First-principles data

[mBEEF] Y2GeS (No. 166): volume = 23.8 Å³/atom
[PBEsol] intermetallic Mg5PdIn (No. 123): volume = 20.9 Å³/atom